DFT results

Within HSE06 hybrid DFT, an O atom (bonded to 1 Si at 1.59 Å and 1 Hf at 1.97 Å with an angle of 129°; 3.0 Å from the defect's centre; 0.3 Å into the amorphous SiO2 from the SiO2/HfO2 interface nearest the channel's upper face) at an O vacancy (charge 0; 0.9 Å into the amorphous HfO2 from the SiO2/HfO2 interface nearest the channel's upper face) in a stack of HfO2/SiO2 on a (110)-oriented silicon substrate (remark: one small model of the interface) is found to have an IAO partial charge on O in the ground state of -0.85 e.